First-principles data

At the DFT-PBEsol level, CoNiTe2 (P-3m1) (+1% uniaxial strain along [0001]) shows a DOS within ~0.2 eV of EF of 0.814 states/eV per atom, a Fermi velocity averaged over the Fermi surface of 3.282 10⁵ m/s, a strain energy of 0.884 meV atom⁻¹ and a uniaxial stress (tension positive) of 1.375 GPa.
According to DFT-PBE, orthorhombic HfSi₂Ti (#47) has a DOS within ~0.2 eV of EF of 0.513 states/eV per atom.